DFT results

## O vacancy near the interface of SiO2 on Si0.25Ge0.75(001) at its own lattice constant, within a-SiO2, 0.3 Å beyond interface 1, first shell of 2 Si
HISS results
remark: one site in one model; shallow levels aren't counted
stable charge from the valence band maximum to the conduction band minimum of Si0.25Ge0.75: 0.00 e